{"formula": "the aqueous equilibrium [Zr(H3SiO4)(OH)(H2O)6]²⁺ + H4SiO4 ⇌ [Zr(H3SiO4)2(H2O)6]²⁺ + H2O", "case": "ligand, in any protonation state: silicate", "xc": "ωB97M-V/SMD//B3LYP-D4 with no outer waters", "remark": "not checked against measurements, and ωB97M-V/SMD's mean absolute error on binding constants is 9.3 log units", "log_10 K (25 °C)": 3.2, "standard reaction Gibbs energy at 25 °C [kJ/mol]": -18.2}
{"formula": "homogeneous gas reaction in which W(CH3)6 and Zn(C2H5)2 swap ligands to yield W(C2H5)(CH3)5 and Zn(C2H5)(CH3)", "xc": "transition-state theory with Eckart tunneling on PBE0-D3(BJ)//ωB97X-D3(BJ)", "remark": "not checked against measurements; overstated, as the saddle lies below the reactants", "log10 of the high-pressure-limit rate constant (cm³ molecule⁻¹ s⁻¹) at 100 °C": -20.2, "log10 of the high-pressure-limit rate constant (cm³ molecule⁻¹ s⁻¹) at 200 °C": -19.6, "log10 of the high-pressure-limit rate constant (cm³ molecule⁻¹ s⁻¹) at 300 °C": -19.2, "log10 of the high-pressure-limit rate constant (cm³ molecule⁻¹ s⁻¹) at 400 °C": -18.9}
{"formula": "rupture of the Si–N linkage of Si(NH2)3–NHSiF3 (a molecular model of silicon nitride) by HF and H3O⁺ acting together in water", "case": "extra explicit H2O: 3, etchant: 1 mol/L, preassociated, mechanism: associative", "xc": "ωB97M-V/SMD//B3LYP-D4", "remark": "this method missed its lab check", "ΔE_TS4 for 4-fold H transfer vs. separated reactants [kJ/mol]": -170.6}
{"formula": "transition state for diffusion of N into the Si-terminated hexagonal MoSi2(10-11) surface", "case": "weakest-bound atom of a 5.6 atoms/nm² N adlayer (4 per supercell), between its preferred adsorption site and its preferred subsurface site in the top 2.15 Å, others still adsorbed", "xc": "rev-vdW-DF2", "remark": "the layer reconstructs the surface, and other reconstructions may be lower; a whole plane shifted sideways, so it may depend on the slab's size; the saddle leads to a state with another adatom moved", "lower frequency of the two N modes orthogonal to the reaction coordinate in a rigid host [cm-1]": 491, "vibrational wavenumber of N in the frozen host (upper of two modes normal to the path) [cm-1]": 793}